transition-state theory on optB88-vdW//r2SCAN+rVV10 gives the reaction HfI4 → HfI3* + I* at a full inhibitor layer of ethanol (bound by EtOH → C2H5O* + ½ H2; 4.7 per nm²) on bare Cu(111) (1.48 nm² cell, gas at 10 Pa) (remark: not checked against measurements; from a constrained structure, not a true saddle; includes a rearrangement of the surface; the inhibitors move aside, over an unknown barrier; with estimated vibrations) a log10 of the reaction probability at 250 °C of 0.0.